Simulation summary

Compound  Symmetry  Theory  Atomic volume [A^3/atom]
tetragonal HfZrTi₂O₈  I-4, #82  SevenNet-l3i5 (machine-learned potential)  10.9
tetragonal SnSiGe₂  P-4m2, #115  DFT (PBEsol)  25.2
orthorhombic Ti₂N₂S  Cmc2₁, #36  MACE-MPA-0 (machine-learned potential)  18.5
GeSn2SiO8  Pmmm  SevenNet-0 (machine-learned potential)  10.7